Calculated properties

r2SCAN gives InAl2P3 (Cc) an ion-clamped dielectric constant (r²SCAN) of 8.01.
r2SCAN predicts that SbI3Br2Cl6 (P-1) has an ion-clamped dielectric constant (r²SCAN) of 4.57.
r2SCAN predicts that orthorhombic BeGa2O4 (#62) has an ion-clamped dielectric constant (r²SCAN) of 3.63.
r2SCAN predicts that tetragonal Be2PoTe (#122) has an ion-clamped dielectric constant (r²SCAN) of 7.60.
r2SCAN predicts that rhombohedral (SF6)(F2) (#148) has an ion-clamped dielectric constant (r²SCAN) of 1.80.
r2SCAN predicts that tetragonal Ca3PbSe4 (#139) has an ion-clamped dielectric constant (r²SCAN) of 7.26.
r2SCAN gives orthorhombic RbScF4 (#59) an ion-clamped dielectric constant (r²SCAN) of 2.17.
r2SCAN gives trigonal Mg2GeSe3 (#164) an ion-clamped dielectric constant (r²SCAN) of 9.44.
r2SCAN gives bixbyite In2O3 (Ia-3) an ion-clamped dielectric constant (r²SCAN) of 4.32. Experiment gives it an electronic permittivity of 3.95.
r2SCAN gives orthorhombic NaLi2Al3Sb2Te2Br2 (#26) an ion-clamped dielectric constant (r²SCAN) of 5.42.
r2SCAN predicts that hexagonal GaAl2N3 (#169) has an ion-clamped dielectric constant (r²SCAN) of 4.57.
r2SCAN gives MgAl2Te4 (I-4) an ion-clamped dielectric constant (r²SCAN) of 6.35.
r2SCAN gives orthorhombic LiSiB6 (#64) an ion-clamped dielectric constant (r²SCAN) of 7.87.
r2SCAN predicts that Na2ThMoO6 (Cmc21) has an ion-clamped dielectric constant (r²SCAN) of 3.25.
r2SCAN gives triclinic PbBi6O8(SO4)3 (#2) an ion-clamped dielectric constant (r²SCAN) of 5.13.
r2SCAN gives rhombohedral Sc2Zr3S9 (#166) an ion-clamped dielectric constant (r²SCAN) of 7.69.
r2SCAN predicts that ZnSO4 (Pnma) has an ion-clamped dielectric constant (r²SCAN) of 2.86.
r2SCAN predicts that half-Heusler TiIrSb has an ion-clamped dielectric constant (r²SCAN) of 16.21.
r2SCAN predicts that tetragonal Ga16BiAs15 (#115) has an ion-clamped dielectric constant (r²SCAN) of 12.32.
r2SCAN gives rutile SnO2 (P42/mnm) an ion-clamped dielectric constant (r²SCAN) of 4.12. In the lab, it shows an electronic permittivity of 4.1 (approximate value).
r2SCAN gives orthorhombic LiSrAs (#62) an ion-clamped dielectric constant (r²SCAN) of 7.64.
r2SCAN predicts that trigonal KNa2Cu2AgP2 (#164) has an ion-clamped dielectric constant (r²SCAN) of 9.25.
r2SCAN gives monoclinic dibarium titanate an ion-clamped dielectric constant (r²SCAN) of 3.64.
r2SCAN predicts that monoclinic ordered Cd0.25Zn0.75O (#8) has an ion-clamped dielectric constant (r²SCAN) of 5.05.